Simulation summary

Fe$_{3}$Co$_{4}$Ga [P4/mmm, #123]; r2SCAN; density of states within about 0.2 eV of the Fermi level 0.173 states/eV per atom; spin polarisation near the Fermi level 72.09 %; largest spin moment on one atom 3.079 μB